First-principles data

When In3Ga2As4Sb (Cm) is calculated with vdW-DF3-opt2 (remark: doubtful: it includes the strain energy of another functional's geometry), the formation energy is -0.2 eV per atom.
We ran HSE on the (11-20) surface of AgCu3Ni2Sn2 (R-3m) (10.7 Å film) and found that its work function is 4.5 eV.
When ZrTaW4 (P63mc) is calculated with EAM (force field), the bulk modulus is 227 GPa.
When the (001) V4SiSe8 surface (F-43m) (10.0 Å film) is calculated with GGA-PBEsol, the surface energy is 0.4 J/m².
When the (010) In2B2As3Sb surface (Cm) (5.6 Å film) is calculated with r²SCAN, the density of states within about 0.2 eV of the Fermi level is 0.151 states/eV per atom.
We ran HSE on the (101) Ga6Sn surface (P4/nbm) (11.8 Å film) (remark: doubtful: it includes the strain energy of another functional's geometry) and found that its surface energy is 0.5 J/m².
When neutral V_Cu (site 1 of 2) in NiCu2Al (I-4m2) (32-atom cell) is calculated with r²SCAN, the density of states within about 0.4 eV of the Fermi level is 0.397 states/eV per atom.
We ran HSE on the (001) Ca4IrCu surface (C2/c) (10.6 Å film) and found that its density of states within about 0.2 eV of the Fermi level is 0.530 states/eV per atom.